Calculated properties

Compound, Symmetry, System, Functional, Remark, Result
hydroxylated (0001) surface of α-Al2O3 at a bridging OH coverage of 15.3 nm⁻², -, "band of the Mo-O stretch of O bonded to Al and Mo (one mode per cell) at the reacting site after the step O-MoF5* + H2O → O-MoF4(OH)* + HF (earlier: MoF6 binds at O-H and loses F as HF), slab model with a cell area of 1.4 nm²", rev-vdW-DF2, the product may have lower forms, d_avg of the bonds involved in the stretching mode 1.763 angstrom
C, Fd-3m, "Be on C's site next to interstitial H, charge 0, spin 1/2, about Cs symmetry, nucleus: H with 1 C at 1.10 Å and 1 Be at 1.25 Å, part of the defect, 1.65 Å from the atom with the most spin", PBEsol on HSE06 geometries, probably depends on the cell's size, A_iso(¹H) -7.27 MHz; ¹H anisotropic hyperfine constant b (A∥ = a + 2b) 9.95 MHz; N↑ − N↓ in the atom's Voronoi cell 0.023 electrons
elementary step SiH3CH3* → SiH2CH3* + H* on the Co/Si-terminated CoSi(100) surface precovered by 2.6 acac nm⁻², -, "1.56 nm² cell, acac: acetylacetonate", optB88-vdW//rev-vdW-DF2, not checked against measurements, ΔE_rxn (species adsorbed separately) 0.33 eV
diamond cubic Si, -, "Ni–Se complex (Ni_i–Se_Si), charge +1, spin 1/2, about Cs symmetry, nucleus: Si with 4 Si at 2.35 to 2.36 Å, 9.17 Å from the atom with the most spin", HSE06, probably depends on the cell's size, N↑ − N↓ in the atom's Voronoi cell 0.009 electrons; spin-up minus spin-down s occupation in the atom's PAW sphere 0.002 electrons; p-orbital spin population in the atom's PAW sphere 0.003 electrons
bare Cu(100) surface, -, "F atom (in FN; bonded to N) of reacted NF3 (split into FN (on Cu) and 2 × F (on Cu)), θ = 0.99 nm⁻²", RPBE ΔSCF on r²SCAN+rVV10 geometries, "its lab check passed, but had no case like this; other products may be lower", "F 1s binding energy (referenced to the Fermi level, calibrated to one measured line) 683.69 eV"
polar o-phase (Pca21) Hf0.5Zr0.5O2 (100) film with 6 layers of metal ions and vacuum on both sides, -, "polar axis along c, Hf and Zr occupying alternate planes, 1×2 surface supercell, bare, 2 In dopant(s) on Hf sites + 1 O vacancy per 51 Å², dopants in the central layers of the film", r²SCAN on r²SCAN+rVV10 geometries, not checked against measurements; the doped film is only metastable; includes a rearrangement of a face, "ΔE_sol per In, C-type In2O3 → m-HfO2 0.781 eV per In"
nitrogen substituting for oxygen near the interface of amorphous HfO2 on amorphous InGa3Zn2O8, -, "at a depth of 0.6 Å in amorphous InGa3Zn2O8 from interface 1, with 1 Ga, 1 Hf and 1 Zn nearest neighbors", HSE06, one site in one model, "spin-only total magnetic moment of the supercell, charge state -1 0.00 μB; closest-neighbor bond length of the N atom, to Ga, charge state -1 1.884 angstrom; IAO partial charge on N (charge state -1) -1.18 e"
an antiparallel bilayer of MgCl2 on ZrS2 midway between AbC AcB and AbC BaC stacking, -, "sites lettered from the bottom, anions in capitals, strained to a common lattice", rev-vdW-DF2, not checked against measurements, E_tot − E_tot(AbC AcB stacking) 14.66 meV per unit cell; vertical distance between the nearest atomic planes of adjacent layers 3.164 angstrom; electrostatic potential jump from the vacuum below to the vacuum above 97.6 mV